According to r²SCAN, from the Fermi surface, NiGe2 (Fm-3m) has an average plasma frequency of 6.59 eV. According to G₀W₀@r²SCAN, NiP (P63/mmc) has a G0W0 electron lifetime at 2 eV of 6.6 fs, an electron inelastic mean free path λ at 2 eV in the G0W0 approximation of 5.0 nm, an electron inelastic mean free path λ at 5 eV in the G0W0 approximation of 2.6 nm, a quasihole lifetime at 2 eV from one-shot GW of 8.2 fs and an inelastic scattering length of holes at 2 eV in the G0W0 approximation of 1.7 nm. According to r²SCAN+rVV10, RuOs3Ge4 (R3) has a K_0 of 202 GPa. According to r²SCAN+rVV10, K2HfTe2Cl (P-3m1) has a ratio of the two largest principal plasma energies (smaller/larger) of 1, a solar absorption efficiency of a flat surface of 73 %, a daylight transmittance at a film thickness of 200 nm of 5 %, a −Re(ε)/Im(ε) at a wavelength of 555 nm of 0.00, an optical reflectance for 555 nm light of 21 % and a polarised reflectance contrast ΔR at 555 nm of 2 points. At the r2SCAN level, the (010) surface of LiLu2O2(BO3) (Pbam) shows a γ_surf of 1.11 J/m^2. According to r²SCAN+rVV10, In3Ta2O6 (C2/m) has a K_0 of 87 GPa. According to r²SCAN+rVV10, Ba3BiN (R-3m) has a K_0 of 31 GPa. At the r2SCAN level, Bi4Fe3CrO12 (P1) shows a K_0 of 87 GPa.